First-principles data

AuLiZn2 (space group Fm-3m), on the lattice of AuScZn2; vdW-DF-cx; elastic stiffness coefficient c44: 51.63 GPa; polycrystalline Poisson's ratio ν (Hill average): 0.336
trigonal ordered In0.5Al0.5Y2N3 (space group P3m1); PET-OMat-S (machine-learned potential); volume per atom: 16.7 Å³ per atom